DFT results

RuYSi [P4/nmm] was studied in OFR2, where its cell volume per atom equals 19 Å^3/atom.
Within r2SCAN, NbVCu8 [Cmmm] is found to have a density of states N(E) averaged over approximately E_F ± 0.2 eV of 0.547 states/eV per atom.